Calculations on an O atom (bonded to 1 Ga and 3 Zn at 1.87 to 2.04 Å) in amorphous indium gallium zinc oxide with an atomic ratio of In:Ga:Zn = 1:1:4 (sample 1, generated by quenching, no defect introduced) with r2SCAN with semicore states (remark: such values missed their lab check; a learned potential made the glass; the sign means little, as η is near 1) yield an oxygen-17 quadrupolar coupling C_Q of 1.61 MHz. Calculations on a free-standing (100) nanofilm (thickness 1.05 nm) of IrAl [Pm-3m] (7-atomic-layer slab, Al termination on both surfaces, 300 K, current ∥ [010]) with PBEsol on rescaled r2SCAN geometries (remark: not checked against measurements) yield a ballistic conductance per unit width of 8.53 G₀/nm, a ballistic conductance per unit cross-sectional area of 0.631 ×10¹⁵ S/m², a specific ballistic conductance (G/A) divided by its bulk value of 1.84, a (σ/τ)/(σ/τ)_bulk at equal constant τ of 1.15 and a percentage of ballistic conductance carried by majority-spin electrons of 59 %. Calculations on the reaction Si-O + H2 → Si-H + H-O of one molecule with one Si-O bond in phosphosilicate glass with one P to eight Si (modelled as Si32P4O74) (at one 1.63 Å bond picked as typical, with the attacked Si bonded to 4 O, and the leaving O to 2 Si at an angle of 130° to the bond) with r2SCAN+rVV10 (remark: this method missed its lab check on reaction energies; the glass is a bond-switching model) yield a ΔG of reaction at 25 °C, 1 bar per gas of 1.98 eV, a ΔG of reaction at 400 °C, 1 bar per gas of 2.43 eV and a ΔG of reaction at 900 °C, 1 bar per gas of 3.03 eV. Calculations on monolayer PtSe<sub>2</sub> on monolayer SnS<sub>2</sub> (parallel, AbC BcA stacking) (anion positions in capital letters, lowest plane first, strained to remove the lattice mismatch) with rev-vdW-DF2 (remark: not checked against measurements; sensitive to the choice of valence shells) yield a total energy referenced to the AbC AbC stacking order of 1.57 meV per unit cell and a van der Waals gap (distance between facing atomic planes) of 2.915 angstrom. With DFT-r2SCAN, we obtain for an In atom (bonded to 6 O; 3.73 Å from the defect) at interstitial H (charge +1; as a hydroxyl; nearest metals In at 2.6 Å, In at 2.6 Å, In at 2.8 Å, Ga at 3.3 Å and In at 3.3 Å) in amorphous InGaZnO4 (remark: such values missed their lab check, which had only other elements; a learned potential made the glass) an indium-115 quadrupolar coupling C_Q of 67 MHz and an electric-field-gradient (EFG) asymmetry η of 0.50. Calculations on BaZn<sub>2</sub> [C2/c] (r2SCAN-relaxed structure, c < b < a) with r2SCAN + Boltzmann transport with a constant mean free path (remark: not checked against measurements; in the main functional it relaxed into a higher symmetry) yield an orbital contribution to the transverse MR ratio (3-axis avg., B·λ = 100 T·nm) of 3.9 %, an orbital contribution to the transverse MR ratio (3-axis avg., B·λ = 1000 T·nm) of 84 %, an orbital LMR at B × MFP = 100 T nm (mean of three axes) of 1.9 % and an orbital LMR at B × MFP = 1000 T nm (mean of three axes) of 26 %. Calculations on Mo(CO)6 adsorbed on bare RuAl(110) (coverage 1.00 per nm², intact) with rev-vdW-DF2 (remark: at best metastable, as a reacted form is lower in r2SCAN+rVV10) yield a shortest adsorbate–surface C–Ru distance of 1.95 angstrom. With r2SCAN on r2SCAN+rVV10 geometries, we obtain for the reaction Si-C + H2 → Si-H + H-C of one molecule with one Si-C bond in hydrogenated amorphous silicon carbide (SiC:H) with 42% H (modelled as Si40C44H60) (at one 2.1 Å bond picked for a low product, with the attacked Si bonded to 4 C, and the leaving C to 4 Si at angles of 98°, 109° and 128° to the bond) (remark: the same calculation in r2SCAN+rVV10 missed its lab check on reaction energies; the glass is a bond-switching model) a reaction energy relative to the gas-phase molecule and the pristine glass (negative = exothermic) of -0.78 eV. Calculations on isopropanol adsorbed on clean W(110) (surface cell area 1.13 nm², p = 10 Pa) with transition-state theory on rev-vdW-DF2//r2SCAN+rVV10 (remark: this method missed its lab check on desorption) yield a log10 of the equilibrium fractional coverage by the intact molecule at 250 °C, ignoring reactions of -2.8. With PBEsol + Boltzmann transport with a constant relaxation time, we obtain for ZrGeSb [P4/nmm] (r2SCAN structure) (remark: the same calculation in r2SCAN missed its lab check on Hall coefficients for a constant mean free path; a component's sign depends on the scattering that is assumed; so anisotropic that a polycrystal's value can lie far from the mean) a low-field Hall coefficient R<sub>0</sub> for H ∥ a at T = 295 K of -1.24 ×10⁻¹⁰ m³/C, a R<sub>H</sub> (ordinary, B → 0, B ∥ c, T = 295 K, negative if electron-like) of 2.59 ×10⁻¹⁰ m³/C and a direction-averaged ordinary low-field Hall coefficient R<sub>H</sub> at 295 K (negative for electrons) of 0.040 ×10⁻¹⁰ m³/C. With scalar-relativistic LDA, we obtain for a free pair of neutral rhodium and silver atoms (state: lowest found, energy reference: free atoms) (remark: not checked against measurements) an interatomic potential at 0.8 Å of 568.0 eV, an interatomic potential at 0.9 Å of 340.3 eV, an interatomic potential at 1 Å of 212.0 eV, an interatomic potential at 1.1 Å of 135.5 eV, an interatomic potential at 1.2 Å of 86.73 eV and an interatomic potential at 1.3 Å of 54.96 eV. Calculations on the δ-Ni<sub>2</sub>Si(100) slab in which one Si atom 0.6 Å below the Ni-terminated surface is replaced by Ge (b < a < c setting) with BEEF-vdW on rescaled rev-vdW-DF2 geometries (remark: the same calculation in rev-vdW-DF2 missed its lab check on pure metals) yield an E<sub>seg</sub> (vs. equivalent site 3.5 Å deep, negative when this site is preferred) of -0.58 eV. Calculations on Pca2_1 HfO<sub>2</sub>:Si with 6.25% Si on the cation sublattice and 3.12% uncompensated O vacancies on the O sublattice (σ = 0, single SQS configuration, Hf<sub>30</sub>Si<sub>2</sub>O<sub>62</sub>) with DFT-HSE06 (remark: not checked against measurements) yield a VRH bulk modulus of 202 GPa and a shear modulus G (VRH) of 101 GPa. Calculations on the aqueous cleavage of the Si-O bond of SiF3-OSi(OH)3 (a cluster model of SiO2) by water (helped by H3PO4) (3 further explicit waters, etchant at 1 mol/L, associative path) with ωB97M-V/SMD//B3LYP-D4 (remark: this method missed its lab check; no saddle was found, so a constrained structure stands in for it) yield a free energy of the Si–O bond-forming transition state TS1 relative to the isolated reactants at 25 °C of 18.6 kJ mol⁻¹. With r2SCAN on r2SCAN+rVV10 geometries, we obtain for a surface O atom (bonded to Ge, and to Hf of the adsorbate; 0.1 Å above the adsorbate-free surface's top heavy atom) beside the adsorbed product of the step O-H* + HfCl4 → O-HfCl3* + HCl on (OH + H)/Ge(100)-(2×1) (one pair per dimer, all OH on one side of the row) (adsorbed at a surface density of 0.78 × 10¹⁴ per cm²) (remark: the product may have lower forms) an initial-state Bader charge of O (no core hole) of -1.20 e and a QTAIM charge of O in the presence of the core hole, including the hole's charge of -0.74 e. With transition-state theory on ωB97M-V//r2SCAN+rVV10, we obtain for the reaction O-H* + HfCp(NMe2)3 → O-Hf(C5H5)(NMe2)2* + HNMe2 (HfCp(NMe2)3 = (cyclopentadienyl)tris(dimethylamido)hafnium) at a full inhibitor layer of butylphosphonic acid (bound by BuPO3H2 + OH* → PC4H10O3* + H2O; 3.4 per nm²), less one molecule per cell, on amorphous SiO2 with 4.1 OH per nm² (1.45 nm² cell, gas at 10 Pa) (remark: not checked against measurements; a spectator ligand has slipped on or left its metal; one patch of a glass that a learned potential made; the slab has a lower form; with estimated vibrations) a lg(k/s⁻¹) for the reaction starting from the adsorbed state, 250 °C of -1.5.